We ran HSE06+D3 on an isolated sheet of Al1 P1 S1 Si1 (space group No. 156) (2 layers) and found that its nearest-neighbor distance averaged over all atoms is 2.282 Å, its thickness between the outermost atoms is 12.46 Å and its average spacing between adjacent layers is 7.984 Å.
We ran DFT (r2SCAN) on the Ir4 Zn5 (1 1 0) surface (space group No. 139) (16.9 Å film) and found that its surface formation energy is 2.38 J/m^2.
When a neutral Ag-site vacancy in Ag1 Co6 Cu1 (space group No. 12) (32-atom cell, from the pure elements) is calculated with DFT-PBEsol, the defect formation energy is 0.93 eV.
When a neutral O-site vacancy (site 2 of 5) in Ca2 Cr1 O7 P1 (space group No. 8) (33-atom cell, from the pure elements) is calculated with DFT (r2SCAN), the defect formation energy is 4.56 eV.
We ran optPBE-vdW on Sn substituting for Mg in Mg2LaPt2 (space group P2/m) (1 in 12) (remark: doubtful: it includes the strain energy of another functional's geometry) and found that its substitution energy E_sub is 0.18 eV.
We ran hybrid DFT (HSE06) on Cd12 Gd3 La1 (space group No. 187) and found that its computed Eg is 0.00 eV.
We ran r²SCAN+rVV10 on a substitutional Pt impurity at the Fe site (15-fold site) in eta-Fe5Si3 (1 in 20) and found that its density of states within about 0.4 eV of the Fermi energy is 0.610 states/eV per atom, its spin polarization around the Fermi energy is -56.19 %, its total spin magnetic moment of the cell is 35.52 μB and its highest spin magnetic moment among all atomic sites is 2.360 μB.
When ordered Ba2CdAs0.5P1.5 (space group No. 8) is calculated with PBEsol+D3(BJ), the computed Eg is 0.92 eV.
We ran sX-LDA on the (110) surface of Sc2SbTe (space group P4/mmm) (14.5 Å film) and found that its vacuum work function is 3.63 eV.
We ran PBEsol+DMFT on the Cu4 Ni4 Pt1 (1 0 0) surface (space group No. 139) (3.8 Å film) and found that its max. long-lived d moment (PM state) is 0.649 μB, its maximum instantaneous local moment of a d shell is 1.025 μB and its quasi-particle mass in units of the bare band mass is 3.798.
We ran DFT (LDA) on Li on a lattice site (site 1 of 2) in 4H-Ge (space group No. 194) (1 in 32) (remark: doubtful) and found that its substitution energy E_sub is 1.26 eV.
When the Ca1 La2 Zn1 (0 1 0) surface (space group No. 71) (10.8 Å film) is calculated with r²SCAN+D3(BJ), the vacuum work function is 2.79 eV.
When Ba1 Rh2 Zn2 (space group No. 139) is calculated with vdW-DF3-opt2 (remark: doubtful: it includes the strain energy of another functional's geometry), the E_form is -0.29 eV atom⁻¹.
We ran DFT (LDA) on a neutral Ca self-interstitial in ordered Ba0.25Ca0.75Se (space group No. 194) (48-atom cell) and found that its highest spin magnetic moment among all atomic sites is 0.000 μB.
When In substituting for Bi in Bi2O2Se (space group I4/mmm) (10% In) is calculated with DFT (r2SCAN), the computed maximum gap around the Fermi energy is 1.101 eV and the computed electronic gap between occupied and empty levels is 1.101 eV.
We ran hybrid DFT (HSE06) on Ti substituting for Bi in Bi2S3O12 (space group C2/c) (1 in 4) (remark: doubtful: differences from other cells or methods may come from unequal k-meshes, smearings or other settings) and found that its highest spin magnetic moment among all atomic sites is 0.784 μB.
When the Al3 Co2 Pd1 (1 1 0) surface (space group No. 123) (4.0 Å film) is calculated with DFT-PBEsol, the computed Eg is 0.00 eV.
We ran DFT (r2SCAN) on the Ba4 Cu1 Pd1 Zn2 (11-20) surface (space group No. 187) (8.9 Å film) and found that its surface formation energy is 0.50 J/m^2.
We ran hybrid DFT (HSE06) on Bi1 Ca2 S1 (space group No. 166) and found that its density of states within about 0.4 eV of the Fermi energy is 0.248 states/eV per atom.
We ran DFT (r2SCAN) on ordered Ga0.5Al0.5As (space group No. 156) and found that its computed maximum gap around the Fermi energy is 1.295 eV and its computed electronic gap between occupied and empty levels is 1.295 eV.
We ran hybrid DFT (HSE06) on Cd10 Hg2 Sb1 Se11 (space group No. 146) and found that its computed maximum gap around the Fermi energy is 0.686 eV and its computed electronic gap between occupied and empty levels is 0.000 eV.
When a neutral Sb-site vacancy in Al1 Sb1 Se4 (space group No. 12) (36-atom cell, from the pure elements) is calculated with rVV10, the defect formation energy is 1.63 eV.
When a substitutional Mo impurity at the Ti site in 1T-TiS2 (space group No. 164) (1 in 9) is calculated with hybrid DFT (HSE06), the computed electronic gap between occupied and empty levels is 0.000 eV, the total spin magnetic moment of the cell is 2 μB and the highest spin magnetic moment among all atomic sites is 1.683 μB.
When the Cu2 Hg1 S4 Si1 (1 0 0) surface (space group No. 121) (8.1 Å film) is calculated with DFT-PBEsol, the surface formation energy is 0.74 J/m^2.